DFT-r2SCAN gives Sc₄Mg₃Ru (space group P4/mmm) a bulk modulus B of 62 GPa.
DFT-r2SCAN gives La2CoIn (space group P4/mmm) a ρλ along the worst axis of 24.6 ×10⁻¹⁶ Ω m² and a current spin polarization of 24 %.
DFT-r2SCAN predicts that Na₄CeDy₃S₈ (space group R3̄m) has an electron effective mass of 0.68 m₀.
r2SCAN+rVV10 predicts that Ba₂Ag₂AsP (space group P6̄m2) has an electron effective mass of 0.55 m₀.
r2SCAN+rVV10 predicts that C₁₆H₁₀N₄O₈Zn₂ (space group P2₁/c) has a theoretical band gap of 2.4 eV.
DFT-r2SCAN gives Sc₅Ni₄Cu (space group P4/mmm) a CIELAB lightness L* of 64, a CIELAB a* of 6, a b* of -3 and a C*ab of 6.
DFT-r2SCAN gives Sc2GaGe2 (space group P4/mbm) an E_form of -0.7 eV/atom.
DFT-r2SCAN predicts that RbK₂MnH₆ (space group Fm3̄m) has an E_form of -0.2 eV/atom.